| Crystal | Case | Theory | Remark | Fermi level with the valence band maximum set to zero [eV] | Electron optical effective mass [m_e] | Unscreened plasma energy ħω_p [eV] |
|---|---|---|---|---|---|---|
| P-site-doped AlP (F-43m) with 7.6×10²⁰ Se atoms per cm³ (3.12% of that sublattice) | periodically repeated neutral dopants, lattice constants fixed at the undoped r2SCAN values, no SOC | HSE06 on r2SCAN geometries | this method missed its lab check | 2.617 | 0.398 | 1.62 |